First-principles data

We ran MS-B86bl on S on the N site in La9In3N2 in #164 (substitution level 1/4) and found that its density of states within about 0.4 eV of the Fermi level is 0.867 states/eV per atom.
When Si4AsN3O2 in #1 is calculated with hybrid DFT (HSE06), the density is 3.228 g/cm³, the mean distance to the nearest neighbour is 1.728 Å, the lattice constant a is 5.164 Å, the lattice constant b is 5.175 Å, the lattice constant c is 5.610 Å and the mean distance from N to its 3 nearest neighbours is 1.760 Å.
We ran hybrid DFT (HSE06) on Cd on the Sb site (4-fold site) in La2Pd4AuSb3 in #21 (substitution level 1/9) and found that its density of states within about 0.4 eV of the Fermi level is 0.367 states/eV per atom.
We ran AM05 on alpha-molybdenum diboride and found that its density of states within about 0.4 eV of the Fermi level is 0.486 states/eV per atom.
When a (100)-oriented SrZn2Al2 surface in #139 (6.3 Å thick) is calculated with DFT (r2SCAN), the work function is 3.55 eV.
When Pb on the Mo site in TaMo2 in #139 (substitution level 1/18) is calculated with hybrid DFT (HSE06), the density of states within about 0.4 eV of the Fermi level is 0.464 states/eV per atom.
We ran hybrid DFT (HSE06) on a (110) film of Zr3Ti2Zn (thickness: approx. 9 Å) and found that its density of states within about 0.2 eV of the Fermi level is 0.934 states/eV per atom.
We ran hybrid DFT (HSE06) on the (010) surface of FePd6Au5 in Cmmm (6.0 Å film) and found that its net magnetic moment is 0.41 μB per atom.
We ran DFT (PBEsol) on a neutral Ti vacancy (next to 6 N) in Ti3TaC2N2 in #166 (32 atoms per supercell, pure elements as reference) and found that its formation energy is 4.28 eV.
We ran DFT (PBEsol) on Ta on the Yb site in YbOs2 in #194 (substitution level 1/12) and found that its substitution energy is 0.57 eV.
When a (001)-oriented CdHfF6 surface in #225 (12.6 Å thick) is calculated with hybrid DFT (HSE06), the calculated band gap is 7.37 eV.
When Pt on the Pd site (next to 2 Pd, 6 Ru and 4 Ta) in Ta2Ru3Pd3 in #47 (substitution level 1/12) is calculated with PET-OMat-S (machine-learned potential), the substitution energy is -0.65 eV.
When neutral H at an interstitial site in Cd2Zn5S6Te in #160 (calculated in a cell of 42 atoms) is calculated with DFT (r2SCAN), the calculated widest gap near the Fermi level is 0.272 eV and the calculated gap between filled and empty levels is 0.000 eV.
We ran HISS on a (100)-oriented Cs3VO2S2 surface in #44 (9.8 Å thick) (remark: doubtful: it includes the strain energy of another functional's geometry) and found that its surface energy is 0.13 J/m².
We ran rMS-RPBEl on Cs2PbSbH in #11 (remark: doubtful: it includes the strain energy of another functional's geometry) and found that its formation energy is -0.26 eV per atom.
We ran hybrid DFT (HSE06) on Cr on the Mg site in AlB2-type magnesium diboride in #191 (substitution level 1/8) (remark: doubtful: it includes the strain energy of another functional's geometry) and found that its substitution energy is -0.61 eV.
When a (101)-oriented MgHf2Ir3 surface in #123 (15.0 Å thick) is calculated with DFT (LDA), the density of states within about 0.2 eV of the Fermi level is 0.493 states/eV per atom.
When a neutral Cr-on-Al antisite defect (14-fold site) in LuCr4Al8 in #139 (calculated in a cell of 26 atoms) is calculated with mBEEF (remark: doubtful), the density of states within about 0.4 eV of the Fermi level is 0.603 states/eV per atom and the largest spin moment on one atom is 2.956 μB.
When the (010) surface of Y6C2PS3 in C2/m (5.6 Å film) is calculated with hybrid DFT (HSE06), the work function is 2.63 eV.
We ran MS-PBEl on a (010)-oriented Ti2NbAl3 surface in #65 (11.9 Å thick) (remark: doubtful: it includes the strain energy of another functional's geometry) and found that its surface energy is 1.71 J/m².
When a (100)-oriented CsAlTe2 surface in #140 (13.4 Å thick) is calculated with PET-OMAD-S (machine-learned potential), the surface energy is 0.15 J/m².
We ran hybrid DFT (HSE06) on a (010)-oriented Ga6P5Sb surface in #8 (17.6 Å thick) and found that its ionization potential is 5.06 eV.
When Te on the Mg site in gamma-magnesium orthogermanate (substitution level 1/16) is calculated with DFT (PBEsol), the substitution energy is 8.38 eV.
We ran r2SCAN+rVV10 on Nb on the Hf site in Sr2HfSnO6 in #14 (substitution level 1/4) and found that its net spin moment of the cell is 1 μB and its largest spin moment on one atom is 0.539 μB.